Formula  Symmetry  Method  Remark  Maximum on-site magnetic moment [Bohr magnetons]  Saturation magnetization [T]  abs(P(EF)) [%]  E(lowest non-FM order) − E(FM) [meV per magnetic atom]
CoLuO3  P6_3cm  r2SCAN+U  the magnetic order is undecided  1.89  0.00  0.00  0.0